[MS2] GeS2 (I-42d), Au substituting for Ge, 1 in 10 (remark: doubtful: it includes the strain energy of another functional's geometry): ΔE_sub = 3.44 eV
[DFT (PBEsol)] P2Pd5Sr2 (P4/mmm), barium substituting for strontium (BaSr) (16-fold site), 1 in 8: ΔE_sub = 0.63 eV